{"formula": "HgGa2O4", "sg": "No. 227", "xc": "r²SCAN+rVV10", "magnetization M [μB per atom]": 0.00}
{"formula": "HfTaC2", "sg": "No. 227", "xc": "DFT (r2SCAN)", "magnetization M [μB per atom]": 0.00}
{"formula": "V2Be3Si", "sg": "R-3m", "xc": "DFT (r2SCAN)", "magnetization M [μB per atom]": 0.00}
{"formula": "Nb6SnC2P3", "sg": "P-6m2", "xc": "DFT (r2SCAN)", "magnetization M [μB per atom]": 0.00}
{"formula": "C", "sg": "Fd-3m", "xc": "DFT (r2SCAN)", "magnetization M [μB per atom]": 0.00}
{"formula": "Nb2PS", "sg": "No. 25", "xc": "DFT (r2SCAN)", "magnetization M [μB per atom]": 0.00}
{"formula": "Hf5ZnB8", "sg": "No. 47", "xc": "DFT (r2SCAN)", "magnetization M [μB per atom]": 0.00}
{"formula": "Hf9HgSn2", "sg": "No. 194", "xc": "DFT (r2SCAN)", "magnetization M [μB per atom]": 0.00}
{"formula": "Ca2BeN2", "sg": "I4/mmm", "xc": "DFT (r2SCAN)", "magnetization M [μB per atom]": 0.00}
{"formula": "Ta2W2Re", "sg": "I4/mmm", "xc": "DFT-PBEsol", "magnetization M [μB per atom]": 0.00}
{"formula": "NiCuAl3", "sg": "P3m1", "xc": "DFT-PBEsol", "magnetization M [μB per atom]": 0.00}
{"formula": "Mg2SnO4", "sg": "P4122", "xc": "DFT (r2SCAN)", "magnetization M [μB per atom]": 0.00}
{"formula": "Zr3BeB5", "sg": "No. 38", "xc": "DFT (r2SCAN)", "magnetization M [μB per atom]": 0.00}
{"formula": "WB", "sg": "Fm-3m", "xc": "DFT (r2SCAN)", "magnetization M [μB per atom]": 0.00}
{"formula": "YCu4Ga", "sg": "No. 65", "xc": "DFT (r2SCAN)", "magnetization M [μB per atom]": 0.00}
{"formula": "Zr6BeGe2", "sg": "No. 189", "xc": "DFT (r2SCAN)", "magnetization M [μB per atom]": 0.00}